Computed values

Calculations on CoBiS (Pmn21) with hybrid DFT (HSE06) yield a formation energy per atom of -0.17 eV/atom.

With PET-OMAD-S (machine-learned potential), we obtain for CaCd2Al2Se6 (P1) a formation energy per atom of -0.85 eV/atom.

With OFR2, we obtain for Y3TiO (Pm-3m) (remark: doubtful) a formation energy per atom of -1.15 eV/atom.

With DFT (r2SCAN), we obtain for HfZr3Ga4Sb4 (I4mm) a formation energy per atom of -0.47 eV/atom.

With hybrid DFT (HSE06), we obtain for Ba2CuPtGe6 (Amm2) a formation energy per atom of -0.52 eV/atom.

Calculations on Pb3GeSe4 (P4/mmm) with MS-B86bl yield a formation energy per atom of -0.35 eV/atom.

Calculations on La2TiO5 (Cmcm) with hybrid DFT (HSE06) (remark: doubtful: it includes the strain energy of another functional's geometry) yield a formation energy per atom of -3.36 eV/atom.

Calculations on IrGe2 (Fm-3m) with r2SCAN+rVV10 yield a formation energy per atom of -0.21 eV/atom.

Calculations on Ca2AuSi (Fm-3m) with hybrid DFT (HSE06) yield a formation energy per atom of -0.50 eV/atom.

With RPA@r2SCAN, we obtain for SrAl2C2 (P-3m1) a formation energy per atom of -0.29 eV/atom.

With PET-OMat-S (machine-learned potential), we obtain for PbGe2Te3 (Cm) a formation energy per atom of -0.19 eV/atom.

Calculations on TiMo2CN2 (Cm) with SevenNet-l3i5 (machine-learned potential) yield a formation energy per atom of -0.70 eV/atom.

With DFT (r2SCAN), we obtain for In2Ga2AlSb5 (I-4m2) a formation energy per atom of -0.23 eV/atom.

With mBEEF, we obtain for AgTl2AsTe2 (I-4m2) a formation energy per atom of -0.14 eV/atom.

With DFT (LDA), we obtain for PbZrO3 (Cm) (remark: doubtful: it includes the strain energy of another functional's geometry) a formation energy per atom of -2.86 eV/atom.

With BEEF-vdW, we obtain for SrO2 (C2/c) a formation energy per atom of -2.04 eV/atom. Measurements on SrO2 (I4/mmm) find a formation enthalpy of -156.4 kcal/mol (single crystal, 298 K).